Simulation summary

With SG4, we obtain for the (001) facet of monoclinic ZnAgNiLa₂ (P2₁/m, #11) (t_film = 13.8 Å) an electronic density of states near the Fermi level (within about 0.2 eV) of 0.804 states/eV per atom. Calculations on the (10-10) surface of MgFe2 (P63/mmc) (8.3 Å film) with r²SCAN+rVV10 yield an electronic density of states near the Fermi level (within about 0.2 eV) of 0.663 states/eV per atom, a spin polarization near the Fermi level of -55.56 % and a maximum spin magnetic moment on a single atom of 2.999 μ_B.